Simulation summary

the cesium scandium mercury bromide CsScHgBr6 (No. 149) (pressurized to 1 GPa) was studied in PET-OMat-S (machine-learned potential), where its cell volume per atom equals 37.7 Å³/atom.